With MS2, we obtain for RhIrMo2 (No. 123) (+1.6% (001) biaxial strain) a mean atomic volume of 14.8 A^3/atom.
With SCAN, we obtain for Sr2PtP (Amm2) a mean atomic volume of 26.1 A^3/atom.
With PET-MAD-S 1.6 (machine-learned potential), we obtain for Nb2Ta2CN (No. 156) (+2% (0001) biaxial strain) a mean atomic volume of 14.1 A^3/atom.
With GGA-PBEsol, we obtain for GePbSi3C4Sn (No. 1) a mean atomic volume of 14.5 A^3/atom.
With GGA-PBEsol, we obtain for SiGeN2O (No. 1) (+0.75% (001) biaxial strain) a mean atomic volume of 12.4 A^3/atom.
With optPBE-vdW, we obtain for Zr3S3SeTe2 (No. 8) (-1.5% (001) biaxial strain) a mean atomic volume of 26.8 A^3/atom.
Calculations on Pt2Si2S3O3 (No. 8) with SCAN+rVV10 yield a mean atomic volume of 16.4 A^3/atom.
Calculations on CdZn5S4Te2 (Cm) with r²SCAN yield a mean atomic volume of 23.3 A^3/atom.
Calculations on Si2S3O (C2) with PET-OMAD-S (machine-learned potential) yield a mean atomic volume of 20.3 A^3/atom.
Calculations on CoTa4Si (No. 97) with HSE03+SOC yield a mean atomic volume of 15.7 A^3/atom.
Calculations on Hg3CdSeTe3 (No. 160) with r²SCAN yield a mean atomic volume of 33.9 A^3/atom.
Calculations on MgLu2 (No. 194) with SG4 yield a mean atomic volume of 26.5 A^3/atom.
With GGA-PBEsol, we obtain for TiGeO4 (No. 216) a mean atomic volume of 22.6 A^3/atom.
Calculations on Ag2Y3Sc (No. 123) with AM05 yield a mean atomic volume of 24.6 A^3/atom.
With N12, we obtain for CaAg2O4 (No. 88) a mean atomic volume of 12.6 A^3/atom.
Calculations on Ti4N3O (Cmmm) with DFT-LDA yield a mean atomic volume of 9.2 A^3/atom.
Calculations on Pb2BaTe3 (No. 164) with revTPSS yield a mean atomic volume of 37.4 A^3/atom.
With HSE, we obtain for SnPb2STe2 (No. 156) (-1.6% (0001) biaxial strain) a mean atomic volume of 30.6 A^3/atom.
With DFT-LDA, we obtain for HfNbS4 (No. 187) a mean atomic volume of 19.2 A^3/atom.
Calculations on Al2In3N5 (No. 44) with GGA-PBEsol yield a mean atomic volume of 13.3 A^3/atom.
With MS-PBEl, we obtain for Ag2NaLiSe2 (No. 164) a mean atomic volume of 20.9 A^3/atom.
Calculations on GeSi5 (No. 156) (-1.5% (0001) biaxial strain) with Tersoff (force field) yield a mean atomic volume of 20.0 A^3/atom.
With DFT-LDA, we obtain for IrMo2Si3 (No. 123) a mean atomic volume of 13.3 A^3/atom.
With GGA-PBEsol, we obtain for Sc3GaN4 (Pmmm) (+0.8% biaxial strain in the (010) plane) a mean atomic volume of 10.9 A^3/atom.